crystal	space group	theory	Im ε_inter at ħω = 0.5 eV	Im ε_inter at ħω = 0.75 eV	Im ε_inter at ħω = 1 eV	Im ε_inter at ħω = 1.25 eV	Im ε_inter at ħω = 1.5 eV	Im ε_inter at ħω = 2 eV
PtIrY2C	P4/mmm	r2SCAN meta-GGA	9.2	13	18	17	14	14